Calculations on a vacancy of Si in 3C-SiC (space group F-43m) (net spin 0 μB at charge 0 and 1 μB at charge -1, in a metastable form at charge -1) with HSE06 (remark: the spin is unsure; may be a broken-symmetry spin state; such energies were too low in their lab check) yield a vertical emission energy if radiative (electron capture at charge 0) of 0.38 eV, a vertical photoionization energy (electron release from charge -1) of 0.89 eV, a vertical emission energy if radiative (hole capture at charge -1) of 1.34 eV and a vertical photoionization energy (hole release from charge 0) of 1.85 eV. With HSE06, we obtain for Ni on Si's site in zinc-blende SiGe (space group F-43m) (an ordered alloy, net spin 1 μB at charge +1 and 2 μB at charge 0) (remark: the same atoms are lower as another defect; the spin is unsure; such energies were too low in their lab check) a vertical emission energy if radiative (electron capture at charge +1) of 0.98 eV and a vertical photoionization energy (hole release from charge +1) of 0.11 eV. With HSE06, we obtain for Ag replacing Ga in monoclinic Ga2O3 (on the Ga site with 6 O neighbours at a mean 2.00 Å, net spin 1 μB at charge +1 and 2 μB at charge 0) (remark: the host also self-traps holes; such energies were too low in their lab check) a vertical emission energy if radiative (hole capture at charge 0) of 0.15 eV and a vertical photoionization energy (hole release from charge +1) of 2.09 eV. Calculations on a lattice vacancy in C (space group Fd-3m) (net spin 3 μB at charge -1 and 2 μB at charge -2) with HISS (remark: such values missed their lab check) yield a vertical emission energy if radiative (electron capture at charge -1) of 0.58 eV, a vertical photoionization energy (electron release from charge -2) of 0.78 eV, a vertical emission energy if radiative (hole capture at charge -2) of 5.24 eV and a vertical photoionization energy (hole release from charge -1) of 5.44 eV. With DD-r²SCAN, we obtain for a lattice vacancy in Si-I (net spin 0 μB at charge 0 and 1 μB at charge -1) (remark: the spin is unsure; a lower electronic state was found; such values missed their lab check) a vertical emission energy if radiative (electron capture at charge 0) of 0.23 eV, a vertical photoionization energy (electron release from charge -1) of 0.58 eV, a vertical emission energy if radiative (hole capture at charge -1) of 0.57 eV and a vertical photoionization energy (hole release from charge 0) of 0.92 eV. Calculations on Bi replacing Si in beta-Si3N4 (net spin 0 μB at charge +1 and 1 μB at charge 0) with HSE06 (remark: one charge is never the lowest (negative U); such energies were too low in their lab check) yield a vertical emission energy if radiative (electron capture at charge +1) of 2.70 eV, a vertical photoionization energy (electron release from charge 0) of 4.46 eV, a vertical emission energy if radiative (hole capture at charge 0) of 1.30 eV and a vertical photoionization energy (hole release from charge +1) of 3.06 eV. Calculations on Co replacing Hf in HfZrO4 (space group Pc) (net spin 2 μB at charge +1 and 3 μB at charge 0, in a metastable form at charge 0) with HISS (remark: the same atoms are lower as another defect; a lower electronic state was found; such values missed their lab check) yield a vertical emission energy if radiative (electron capture at charge +1) of 3.83 eV and a vertical photoionization energy (electron release from charge 0) of 6.39 eV. Calculations on Cu on In's site in bixbyite In2O3 (space group Ia-3) (on the In site with 6 O neighbours at a mean 2.18 Å, net spin 2 μB at charge 0 and 1 μB at charge -1, in a metastable form at charge -1) with HISS (remark: such values missed their lab check) yield a vertical emission energy if radiative (electron capture at charge 0) of 0.64 eV and a vertical photoionization energy (electron release from charge -1) of 2.78 eV. Calculations on interstitial Rh in monoclinic HfO2 (space group P21/c) (net spin 0 μB at charge +1 and 1 μB at charge 0) with DD-r²SCAN (remark: one charge is never the lowest (negative U); such values missed their lab check) yield a vertical emission energy if radiative (electron capture at charge +1) of 0.19 eV and a vertical photoionization energy (electron release from charge 0) of 3.41 eV. Calculations on an Al vacancy in corundum (Al2O3) (net spin 3 μB at charge +2 and 2 μB at charge +1) with DD-r²SCAN (remark: the same atoms are lower as another defect; such values missed their lab check) yield a vertical emission energy if radiative (electron capture at charge +2) of 6.69 eV, a vertical photoionization energy (electron release from charge +1) of 9.91 eV, a vertical emission energy if radiative (hole capture at charge +1) of 0.24 eV and a vertical photoionization energy (hole release from charge +2) of 3.46 eV. With HISS, we obtain for K on Ga's site in wurtzite GaN (space group P63mc) (net spin 0 μB at charge +2 and 1 μB at charge +1) (remark: the spin is unsure; may be a broken-symmetry spin state; such values missed their lab check) a vertical emission energy if radiative (electron capture at charge +2) of 2.57 eV and a vertical photoionization energy (hole release from charge +2) of 1.49 eV. Calculations on Be replacing Si in alpha-quartz SiO2 (space group P3221) (net spin 1 μB at charge +1 and 0 μB at charge 0) with r2SCAN (remark: the same atoms are lower as another defect; the spin is unsure; such energies were too low in their lab check) yield a vertical emission energy if radiative (electron capture at charge +1) of 5.48 eV and a vertical photoionization energy (hole release from charge +1) of 1.13 eV. Calculations on S replacing O in monoclinic ZrO2 (space group P21/c) (on the O site with 3 Zr neighbours at a mean 2.09 Å, net spin 1 μB at charge +3 and 0 μB at charge +2, in a metastable form at charge +2) with DD-r²SCAN (remark: it has rearranged away from the named sites; one charge is never the lowest (negative U); the host also self-traps holes; such values missed their lab check) yield a vertical emission energy if radiative (hole capture at charge +2) of 0.38 eV and a vertical photoionization energy (hole release from charge +3) of 2.55 eV. Calculations on a substitutional Se dopant in diamond-cubic Ge (space group Fd-3m) (net spin 0 μB at charge +2 and 1 μB at charge +1) with DD-r²SCAN (remark: such values missed their lab check) yield a vertical emission energy if radiative (electron capture at charge +2) of 0.48 eV, a vertical photoionization energy (electron release from charge +1) of 0.53 eV, a vertical emission energy if radiative (hole capture at charge +1) of 0.17 eV and a vertical photoionization energy (hole release from charge +2) of 0.22 eV. With HSE06, we obtain for antisite N on the Al sublattice in wurtzite AlN (net spin 1 μB at charge +1 and 0 μB at charge 0) (remark: such energies were too low in their lab check) a vertical emission energy if radiative (electron capture at charge +1) of 2.43 eV, a vertical photoionization energy (electron release from charge 0) of 4.87 eV, a vertical emission energy if radiative (hole capture at charge 0) of 0.73 eV and a vertical photoionization energy (hole release from charge +1) of 3.16 eV. Calculations on Ir replacing Ga in InGaZnO4 (space group P2/m) (with its cations ordered, net spin 1 μB at charge +1 and 2 μB at charge 0) with DD-r²SCAN (remark: a lower electronic state was found; such values missed their lab check) yield a vertical emission energy if radiative (electron capture at charge +1) of 0.21 eV, a vertical photoionization energy (electron release from charge 0) of 2.68 eV, a vertical emission energy if radiative (hole capture at charge 0) of 1.40 eV and a vertical photoionization energy (hole release from charge +1) of 3.87 eV. Calculations on Nb replacing Ga in CuAu-type InGaAs2 (net spin 1 μB at charge +1 and 2 μB at charge 0) with DD-r²SCAN (remark: such values missed their lab check) yield a vertical emission energy if radiative (electron capture at charge +1) of 0.14 eV, a vertical photoionization energy (electron release from charge 0) of 0.37 eV, a vertical emission energy if radiative (hole capture at charge 0) of 0.28 eV and a vertical photoionization energy (hole release from charge +1) of 0.51 eV. With HSE06, we obtain for Zn replacing La in hexagonal La2O3 (net spin 3 μB at charge +2 and 2 μB at charge +1) (remark: the same atoms are lower as another defect; the spin is unsure; such energies were too low in their lab check) a vertical emission energy if radiative (electron capture at charge +2) of 3.59 eV.